Computed values

r²SCAN with HSE06 band edges + a polaron self-interaction correction gives a Zn-for-In substitution in InAl₇N₈ (Cm, No. 8) (an ordered alloy, with chemical potentials relative to the elements of -0.03 eV for Zn and 0 eV for In) (remark: not checked against measurements) a formation energy with Fermi level at valence band top (charge 0) of 1.07 eV.